First-principles data

According to r2SCAN, the (110) surface of Sr2SnBiP2 [P4mm] (6.3 Å film) has a surface energy of 0.40 J/m2.
According to PBE0, Ba4TiSn3O12 [Im-3m] (remark: doubtful: it includes the strain energy of another functional's geometry) has an energy of mixing from BaTiO3 and BaSnO3 in the R3m structure of 1.295 meV/atom.
At the PET-OMat-S (machine-learned potential) level, the (11-20) surface of Ni2SSe [P-6m2] (5.3 Å film) shows a surface energy of 0.40 J/m2.
According to PBEsol, the (110) surface plane of Fe2 Pd1 Pt1 [Pmmm] (thickness t = 4.3 Å) has a surface energy of 1.99 J/m2.
At the PBE level, the (11-20) surface of B2NP [P3m1] (4.3 Å film) (remark: doubtful: it includes the strain energy of another functional's geometry) shows a surface energy of 0.42 J/m2.
According to PBE, Au2Cu2InSn [I4mm] has a computed band gap of 0.00 eV.
At the LDA level, CdZnS2 [R3m] shows a formation energy of -0.77 eV/atom.
According to SevenNet-l3i5 (machine-learned potential), Pb1 Se2 Sn1 Te1 [R3m] (remark: doubtful: it includes the strain energy of another functional's geometry) has a formation energy of -0.31 eV/atom.
According to PBE, Ba2ZrPbO6 [Fm-3m] (remark: doubtful: it includes the strain energy of another functional's geometry) has a formation energy of -2.46 eV/atom.
According to PBE+D3(BJ), an atomically thin sheet of Mo1 Re1 S4 [Pm] (2-layer-thick film) has a work function of 4.41 eV.
At the LDA level, ordered Al₀.₅In₀.₅Sb [P4̄m2] shows a computed band gap of 0.56 eV.
At the rVV10 level, an atomically thin sheet of Se6 Ta1 Ti2 [C2/m] (1L) shows a density of states within about 0.2 eV of the Fermi level of 0.491 states/eV per atom.